formula & symmetry & method & remark & formation energy from the elements [eV per atom] & expt. \\
\hline
In$_4$NaI$_5$ & R$\bar{3}$m, #166 & PBEsol & - & -0.71 & - \\
AsS & C2/c, #15 & rev-vdW-DF2 & doubtful: it relaxed to a cell whose proportions differ from the given one's by over 8% & -0.19 & formation enthalpy = -31 kJ/mol (β, 298.15 K) \\
Pt4Si & P4/nmm & r2SCAN & doubtful: it includes the strain energy of another functional's geometry & -0.47 & - \\
Ti4GaS8 & F-43m & HSE06 & - & -1.39 & - \\
LiNa$_3$O$_4$ & Amm2, #38 & SevenNet-0 (machine-learned potential) & - & -1.10 & - \\
Mg4SSe3 & Amm2 & PET-OMat-S (machine-learned potential) & - & -1.29 & - \\
TiFe$_2$Ag$_2$Se$_6$ & P$\bar{3}$1m, #162 & PBEsol & - & -0.36 & - \\
Ca4SSe3 & R-3m & PBEsol & - & -2.08 & - \\
MnNiY & Pmma, #51 & HSE06 & doubtful: a missing or small moment may come from starting with too little spin, or none & 0.64 & - \\
Ni5Si & P-62m & MACE-MPA-0 (machine-learned potential) & - & -0.26 & - \\
TiZr$_4$ScGe$_4$ & P4/m, #83 & r2SCAN & - & -0.86 & - \\
Al$_3$Te$_2$ & R$\bar{3}$m, #166 & r2SCAN & - & -0.06 & - \\
Ga$_4$NP$_3$ & P3m1, #156 & PET-OMat-S+D3(BJ) (machine-learned potential) & - & -0.28 & - \\
UPb & Pm-3m & PBEsol & - & 0.55 & UPb (phase not stated): formation enthalpy = -37.6 kJ/mol (298 K) \\
Zn$_3$SiS$_2$F$_6$ & P$\bar{3}$m1, #164 & rev-vdW-DF2 & - & -2.02 & - \\
Sn$_4$NbS$_6$Se$_4$ & P3m1, #156 & HSE06+D3(BJ) & - & -0.62 & - \\